YOBr3 in P21 | r2SCAN+rVV10 | magnetization M: 0.00 μB/atom
LiRhSb in P4/nmm, No. 129 | r²SCAN | magnetization M: 0.00 μB/atom
Ti2ZnC in P63/mmc | r²SCAN | magnetization M: 0.00 μB/atom
Pt2InAs in P-6m2, No. 187 | PBEsol | magnetization M: 0.00 μB/atom